DFT results

Compound, Space group, Method, Remark, Highest-frequency Γ mode without LO–TO splitting [1/cm]
In₄N₃Sb, Pmm2, PET-MAD-S 1.6 (machine-learned potential), without LO-TO splitting, 527